Formula & Symmetry & Theory & Splitting of the top two valence bands [eV] \\
\hline
PtTeCl2 & #11 & r2SCAN+rVV10 & 0.39 \\
AuRhSe2 & #166 & DFT (r2SCAN) & 0.00 \\
C5H12N2S & #15 & r2SCAN+rVV10 & 0.17 \\
Rb2HfF6 & #164 & DFT (r2SCAN) & 0.00 \\
AgGa3As2Se2 & P-4m2 & DFT (r2SCAN) & 0.00 \\
C12H23NO6 & #1 & r2SCAN+rVV10 & 0.22 \\
Ag3TaO4 & #15 & DFT (r2SCAN) & 0.14 \\
Sr2PbTiO6 & #14 & DFT (r2SCAN) & 0.00 \\
MgZrN2 & #62 & DFT (r2SCAN) & 0.54 \\
La2OSe2 & #62 & r2SCAN+rVV10 & 0.06 \\
ZnTa2N4 & #227 & DFT (r2SCAN) & 0.00 \\
BaGaAs & #156 & r2SCAN+rVV10 & 1.56 \\
CsGaBiH & #156 & r2SCAN+rVV10 & 0.00 \\
cubic CsGeBr3 & Pm-3m & r2SCAN+rVV10 & 2.25 \\
KBSe4 & #15 & r2SCAN+rVV10 & 0.22 \\
Tl3DyAc2Te6 & #12 & r2SCAN+rVV10 & 0.83 \\